DFT results

Task: estimate the DFT-r2SCAN result for gamma-TiAl (P4/mmm) (-1% uniaxial strain along [001]).
Answer: mean transverse strain 0.308 %